formula & symmetry & system & theory & remark & result \\
\hline
Sb2AsSe2 & C2/m & (100) surface, ending in Se over Sb and As & r²SCAN+rVV10 & - & E_surf 0.50 J/m² \\
beta-LiAsSe2 & - & Li(As), in the growth that favours it most & r²SCAN with HSE06 band edges & further charges may be stable & charge-state +2 formation energy (EF at the VB maximum) 0.35 eV; charge-state 0 formation energy (EF at the VB maximum) 0.90 eV; charge-state -2 formation energy (EF at the VB maximum) 2.64 eV \\
BaPdSi (110) surface & No. 198 & Ba-terminated, with BaPdSi beneath & r2SCAN & - & isotropic surface stress f (tensile positive) 0.4 N/m \\
SrAl2SiO3N2 (001) surface & No. 19 & O-terminated, with SrAlO beneath, from the bulk band edges & HSE06 & - & ionization potential (IP) 5.86 eV \\
HfSiO4 & I41/amd & Al on Si's site next to F on O's site & r2SCAN & Al_Si–F_O(-2) has rearranged away from the named sites; the host may rearrange around Al_Si–F_O(-2) & metastable double acceptor level (-1/-2) above Ev 5.05 eV \\
Cd2B2O5 & P-1 & Li on Cd's site, site 2i at 0.23 0.35 0.09 & r²SCAN with HSE06 band edges & further charges may be stable & acceptor level (0/-1) above Ev 1.41 eV; acceptor level (0/-1) below Ec 2.95 eV \\
MgAl2TiO6 & No. 146 & Co(Mg), in the growth that favours it most & r²SCAN with HSE06 band edges & - & charge-state +3 formation energy (EF at the VB maximum) -3.94 eV; charge-state +2 formation energy (EF at the VB maximum) -3.52 eV; charge-state +1 formation energy (EF at the VB maximum) -2.30 eV; charge-state 0 formation energy (EF at the VB maximum) 0.18 eV; charge-state -1 formation energy (EF at the VB maximum) 4.78 eV \\
scheelite-type BaWO4 & - & - & r²SCAN with HSE06 band edges & only lower bounds & p-type limit of EF − EV 1.34 eV; n-type doping limit below the CBM 0.78 eV \\
MgPt5As & P4/mmm & (100) surface, ending in MgPt2 over Pt3As and, on the other side, ending in Pt3As over MgPt2 & r2SCAN & - & surface energy averaged over both terminations 1.90 J/m²; average of the principal surface stresses (mean of both faces, tension positive) 2.2 N/m \\
ScGa7N8 & No. 8 & Mg(Ga), site 4b at 0.25 0.25 0.5 & HSE06 & further charges may be stable & no-phonon line energy for electron trapping by the defect in charge state 0 2.95 eV; reorganization energy for electron capture by the q = 0 defect 0.52 eV; ⟨ħω⟩ (e⁻ capture, initial q = 0) 62 meV; lower bound to the Huang-Rhys S factor for electron capture at a centre in charge state 0 8.3; classical nonradiative multiphonon (NMP) barrier for electron capture in charge state 0 2.86 eV; peak emission energy Eem for electron capture at charge 0 (if radiative) 2.43 eV \\
CuGaAl4Se8 (001) surface & No. 111 & terminated by half a plane of Cu, with 2 Se beneath, from the bulk band edges & r2SCAN & - & ionization potential (IP) 5.27 eV \\
EuIn2P2 (10-11) surface & No. 194 & terminated by half a plane of EuIn2, with In beneath & r²SCAN+rVV10 & - & m_loc of the uppermost Eu sites 6.72 Bohr magnetons \\
BN & F-43m & Si on B's site & PBE0 & - & metastable donor level (+1/0) above Ev 6.21 eV; metastable acceptor level (0/-1) above Ev 6.01 eV \\
BaZn2 (001) surface & No. 15 & Zn-terminated, with Ba beneath & r2SCAN & - & E_surf 0.64 J/m² \\
C14H22Cd2N6O12 & No. 2 & - & r²SCAN+rVV10 & - & E_f -0.45 eV/atom \\
monoclinic HfO2 & - & (N(O) + Ta(Hf)) complex & HSE06 & - & metastable transition level (+4/+3) above Ev 0.83 eV; metastable transition level (+4/+3) below Ec 4.86 eV; metastable triple donor level (+3/+2) above Ev 1.51 eV; metastable triple donor level (+3/+2) below Ec 4.18 eV; metastable double donor level (+2/+1) above Ev 1.48 eV; metastable double donor level (+2/+1) below Ec 4.20 eV \\
Sr3AlAs3 & No. 64 & V(As), site 16g at 0.16 0.2 0.62 & r²SCAN+rVV10 with HSE06 band edges & further charges may be stable & unpaired electron number in the q = +3 state 0.00; unpaired electron number in the q = +2 state 1; unpaired electron number in the q = +1 state 0.00 \\
Ag2Al2Te3S & C2 & Sr on Ag's site & r²SCAN+rVV10 with HSE06 band edges & - & 0–0 transition energy for hole capture starting from charge state -1 1.75 eV; relaxation energy for hole capture in charge state -1 0.68 eV; mean phonon energy Eph for capture of a hole by the -1 charge state 28 meV; classical barrier height Eb for nonradiative h⁺ capture at q = -1 0.42 eV; luminescence peak if a centre of charge -1 captures a hole radiatively 1.07 eV; free-to-bound emission linewidth at 300 K (hole capture in charge state -1) 0.46 eV \\
TiTa3Nb (510) surface & No. 12 & TiTa3Nb-terminated, with TiTa3Nb beneath & r2SCAN & - & work function φ 4.61 eV \\
normal spinel ZnFe2O4 (110) surface & - & terminated by half a plane of O, with half a plane of Fe, half a plane of O and ZnFeO2 beneath & r²SCAN+U & - & vertical relaxation of surface oxygen (negative towards the centre of the slab) -0.05 Å \\
NdCoGe3 (001) surface & No. 107 & Co-terminated, with 2 Ge beneath & r2SCAN & - & work function φ 4.37 eV \\
MnSi2O5 & C2/c & - & r²SCAN+U & - & E_f -2.79 eV/atom \\
LaCuSe2 & P21/c & interstitial Cu, in the growth that favours it most & r²SCAN with HSE06 band edges & - & E_form (EF at midgap) 0.76 eV \\
CuP10 & P-1 & Si on P's site, site 2i at 0.5 0.63 0.25, in the growth that favours it most & r²SCAN+rVV10 with HSE06 band edges & - & E_form (EF at midgap) 1.13 eV \\